[DFT-r2SCAN] triclinic Ga₃BN₄ (P1), without spin polarization: density = 5.50 g/cm^3, energy of cohesion = 4.86 eV atom⁻¹
[DFT-r2SCAN] Ca2MgIr2 (Immm): density = 7.57 g/cm^3, energy above the convex hull of competing phases = 15 meV atom⁻¹, energy of cohesion = 4.45 eV atom⁻¹, Fermi-level density of states = 0.51 per eV per atom
[DFT-r2SCAN] orthorhombic AlTi₃N (Cmcm): density = 4.44 g/cm^3, energy above the convex hull of competing phases = -26 meV atom⁻¹, energy of cohesion = 5.57 eV atom⁻¹, Fermi-level density of states = 0.55 per eV per atom
[DFT-r2SCAN] L12 InAg₃: density = 9.91 g/cm^3, energy above the convex hull of competing phases = 12 meV atom⁻¹, energy of cohesion = 2.79 eV atom⁻¹, Fermi-level density of states = 0.29 per eV per atom
[DFT-r2SCAN] orthorhombic ReVO₄ (Cmmm): density = 8.01 g/cm^3, energy above the convex hull of competing phases = 66 meV atom⁻¹, energy of cohesion = 6.02 eV atom⁻¹, Fermi-level density of states = 0.21 per eV per atom
[DFT-r2SCAN] Ni7PtSi8 (P-1): density = 6.99 g/cm^3, energy above the convex hull of competing phases = 6 meV atom⁻¹, energy of cohesion = 5.22 eV atom⁻¹, Fermi-level density of states = 0.27 per eV per atom
[r2SCAN+rVV10] monoclinic Sc₃AsTe₃ (P2₁/m): density = 5.28 g/cm^3, energy above the convex hull of competing phases = 48 meV atom⁻¹, energy of cohesion = 4.76 eV atom⁻¹, Fermi-level density of states = 0.111 per eV per atom
[DFT-r2SCAN] hexagonal BeFe₄Dy (P6/mmm): density = 7.87 g/cm^3, energy above the convex hull of competing phases = 47 meV atom⁻¹, Fermi-level density of states = 0.61 per eV per atom